{"compound": "HfGeO4", "space_group": "I-4m2", "method": "SevenNet-l3i5 (machine-learned potential)", "second-order elastic constant C44 [GPa]": 44.21, "Poisson's ratio (Hill)": 0.351, "polycrystalline P-wave velocity [km/s]": 5.909, "aggregate shear-wave velocity VS [km/s]": 2.833, "ΘD (elastic) [K]": 407.1}